DFT results

r2SCAN on HSE06 geometries gives a vacancy of Si next to a vacancy of Si in diamond cubic Si in Fd-3m (charge -1, spin 1/2, about Cs symmetry, nucleus: Si with 4 Si at 2.35 to 2.37 Å, 8.86 Å from the atom with the most spin, mean of 2 alike) (remark: the ground state is unsure; may not be the lowest state of this charge; may be spin-contaminated; not the lowest state that a search found; the isotropic part lacks core polarization) a ²⁹Si isotropic hyperfine coupling constant of 25.6 MHz and an anisotropic ²⁹Si hyperfine constant b (A∥ = a + 2b) of 3.58 MHz.